Computed values

Q: What does r2SCAN+rVV10 give for Cs6ZnS4 (cesium zinc sulfide) (P6_3mc, no. 186)?
A: The m_e* (∥ ab) is 0.48 mₑ and the electron effective mass along the c axis is 0.57 mₑ.

Q: What does r2SCAN+rVV10 give for ordered RbI0.5Br0.375Cl0.125 (R-3m, no. 166)?
A: The m_e* (∥ ab) is 0.38 mₑ and the electron effective mass along the c axis is 0.36 mₑ.

Task: estimate the r2SCAN+U result for VF3 (vanadium fluoride) (P2_1/c, no. 14).
Answer: electron eff. mass (18° off the (100) normal) 11 mₑ, m_e* at 18° from c 15 mₑ and b-axis electron effective mass 17 mₑ

Q: What does r2SCAN+U give for Na3CoSc3O8 (sodium cobalt scandium oxide) (R-3m, no. 166)?
A: The m_e* (∥ ab) is 1.4 mₑ and the electron effective mass along the c axis is 2.7 mₑ.

Q: What does r2SCAN+rVV10 give for Ba2ZnAsN (P21/m)?
A: The electron m* at 13° relative to [101] is 0.52 mₑ, the b-axis electron effective mass is 0.60 mₑ and the electron m* at 2° relative to [10−1] is 2.3 mₑ.

Q: What does r2SCAN+rVV10 give for Ba2SnTe3 (barium tin telluride) (P-3m1, no. 164)?
A: The m_e* (∥ ab) is 0.25 mₑ and the electron effective mass along the c axis is 2.8 mₑ.

Q: What does r2SCAN+U+rVV10 give for CsNaCoCl4 (cesium sodium cobalt chloride) (P2_1/m, no. 11)?
A: The m_e* at 3° from c is 23 mₑ.

Task: estimate the r2SCAN+rVV10 result for VTe3 (vanadium telluride) (P2_1/c, no. 14).
Answer: b-axis electron effective mass 2.9 mₑ, electron effective mass along the c axis 3.7 mₑ and electron effective mass perpendicular to the bc plane 14 mₑ

Task: estimate the DFT-r2SCAN result for NbO2F (P-1, no. 2).
Answer: electron m* at 24° relative to [1−10] 0.53 mₑ, electron m* at 19° relative to [011] 1.1 mₑ and electron m* at 20° relative to [11−1] 44 mₑ

Q: What does DFT-r2SCAN give for Sr4Tc3O10 (strontium technetium oxide) (I4/mmm, no. 139)?
A: The m_e* (∥ ab) is 1.4 mₑ and the electron effective mass along the c axis is 3.4 mₑ.

Q: What does r2SCAN+U give for Na2NiPuO6 (sodium nickel plutonium oxide) (P2_1/c, no. 14)?
A: The electron effective mass in a direction tilted 12 degrees from the a axis is 6.0 mₑ, the b-axis electron effective mass is 7.0 mₑ and the effective mass of electrons at an angle of 12° to the normal of the ab plane is 8.2 mₑ.

Q: What does r2SCAN+rVV10 give for Rb4SnO3 (rubidium tin oxide) (Cc, no. 9)?
A: The effective mass of electrons at an angle of 17° to the normal of the ab plane is 1.0 mₑ and the electron effective mass in a direction tilted 17 degrees from the a axis is 1.8 mₑ.